Simulation summary

crystal & symmetry & method & magnetic moment [μB/atom] \\
\hline
orthorhombic CdF7Na2V & #74 & PBE+U & 0.18 \\
Ca2RuO4 & Cmce & revPBE & 0.19 \\